Formula & Symmetry & Functional & Energy ħω_pl of the lowest plasma resonance (highest-conductivity or mean polarisation) [eV] \\
\hline
PdO2 & P4_2/mnm & r2SCAN, for the best-conducting or the mean polarisation & 8.84 \\